With r2SCAN, we obtain for monoclinic GeCTe4 (C2, no. 5) (at a pressure of 3 GPa) a density of states within about 0.4 eV of the Fermi level of 0.347 states/eV per atom. With PBE, we obtain for cubic Ti2C a density of states within about 0.4 eV of the Fermi level of 0.528 states/eV per atom. With LDA, we obtain for orthorhombic Sc2PBr (Ima2, no. 46) (keeping the In2PBr lattice) a density of states within about 0.4 eV of the Fermi level of 0.970 states/eV per atom. With PBE, we obtain for Li2Ni3SbO8 (R-3m) (+4.5% biaxial strain in the (0001) plane) a density of states within about 0.4 eV of the Fermi level of 0.396 states/eV per atom, a spin polarisation near the Fermi level of 93.82 % and a largest spin moment on one atom of 0.772 μB. Calculations on monoclinic Ga2NP (Cm, no. 8) (uniaxial [100] strain of +2%) with LDA yield a density of states within about 0.4 eV of the Fermi level of 0.025 states/eV per atom. With LDA, we obtain for MnFeNi2 (Imm2) (+1.5% biaxial strain in the (001) plane) a density of states within about 0.4 eV of the Fermi level of 1.497 states/eV per atom and a largest spin moment on one atom of 1.784 μB. With r2SCAN, we obtain for trigonal Cu6SeS5 (P3m1, no. 156) (at a pressure of 1.5 GPa) a density of states within about 0.4 eV of the Fermi level of 0.299 states/eV per atom. With PBE, we obtain for orthorhombic MnPdNi2 (Pmmm, no. 47) a density of states within about 0.4 eV of the Fermi level of 1.101 states/eV per atom and a largest spin moment on one atom of 3.019 μB. With RPBE, we obtain for monoclinic HfZr3Ti2N6 (Cm, no. 8) (+0.5% equibiaxial strain in (001)) a density of states within about 0.4 eV of the Fermi level of 0.378 states/eV per atom. With vdW-DF-cx, we obtain for monoclinic HfZrCN (Cm, no. 8) (uniaxial [100] strain of +0.8%) a density of states within about 0.4 eV of the Fermi level of 0.230 states/eV per atom. Calculations on orthorhombic Ti3MoAl8 (Amm2, no. 38) with TPSS yield a density of states within about 0.4 eV of the Fermi level of 0.547 states/eV per atom. Calculations on orthorhombic InSb (Immm, no. 71) with revTPSS yield a density of states within about 0.4 eV of the Fermi level of 0.391 states/eV per atom and an energy relative to the wurtzite structure of -1.53 meV/atom. With SCAN, we obtain for orthorhombic TaWO4 (Pmmm, no. 47) (remark: doubtful: the average over energy may be far from the value at the Fermi level itself, and can even change the other way) a density of states within about 0.4 eV of the Fermi level of 0.364 states/eV per atom. Calculations on arsenolamprite (As) (at a pressure of 2 GPa) with LDA yield a density of states within about 0.4 eV of the Fermi level of 0.153 states/eV per atom. With PBE, we obtain for Cu a density of states within about 0.4 eV of the Fermi level of 0.318 states/eV per atom, a shear modulus (Hill average) of 51.18 GPa, a Young's modulus (Hill average) of 136.8 GPa, a highest zone-centre vibration of the computed cell of 238.3 cm⁻¹, a Poisson's ratio (Hill average) of 0.337 and a longitudinal speed of sound in a polycrystal of 4.859 km/s. Experimentally, it has a shear modulus of 48 GPa (fcc), a Young's modulus of 125 GPa (fcc), a Poisson's ratio of 0.343 (A1 (fcc)) and a longitudinal speed of sound of 5.01 km/s (298 K). With r²SCAN+D4, we obtain for trigonal Bi2Se (P-3m1, no. 164) a density of states within about 0.4 eV of the Fermi level of 0.446 states/eV per atom. Calculations on orthorhombic TaNb3O8 (Cmmm, no. 65) with PBEsol yield a density of states within about 0.4 eV of the Fermi level of 0.474 states/eV per atom. With PBE, we obtain for Re3MoO12 (P4mm) (on the lattice of W3MoO12) a density of states within about 0.4 eV of the Fermi level of 0.249 states/eV per atom. Calculations on hexagonal YNi4B (P6/mmm, no. 191) (+2.4% equibiaxial strain in (10-10)) with PBEsol yield a density of states within about 0.4 eV of the Fermi level of 0.617 states/eV per atom, an energy relative to the unstrained cell of 13.15 meV/atom and a mean in-plane stress, positive in tension of 7.351 GPa. Calculations on monoclinic ZrTi7N4 (Cm, no. 8) (-2% equibiaxial strain in (001)) with PW91 yield a density of states within about 0.4 eV of the Fermi level of 0.537 states/eV per atom, an energy relative to the unstrained cell of 9.925 meV/atom and a mean in-plane stress, positive in tension of -6.146 GPa. With PBE, we obtain for trigonal As2AlB3N6 (P3m1, no. 156) (at a pressure of 8 GPa) a density of states within about 0.4 eV of the Fermi level of 0.177 states/eV per atom. With RPBE, we obtain for B2 MgY (Pm-3m, no. 221) (relaxed from the CsCl structure type) a density of states within about 0.4 eV of the Fermi level of 1.072 states/eV per atom, a shear modulus (Hill average) of 22.23 GPa, a Young's modulus (Hill average) of 56.16 GPa, an elastic constant C11 of 52.13 GPa, an elastic constant C12 of 33.24 GPa and an elastic constant C44 of 38.94 GPa. Measurements on it find a shear modulus of 26.8 GPa (Voigt average from measured stiffnesses), a C11 of 53.3 GPa, a C12 of 36.4 GPa and a C44 of 39 GPa. Calculations on orthorhombic ZrNb5N6 (Cmmm, no. 65) (at a pressure of 9 GPa) with optB88-vdW yield a density of states within about 0.4 eV of the Fermi level of 0.435 states/eV per atom. Calculations on trigonal Sn3ReS6Se2 (P3m1, no. 156) with PBE+D3(BJ) yield a density of states within about 0.4 eV of the Fermi level of 0.261 states/eV per atom.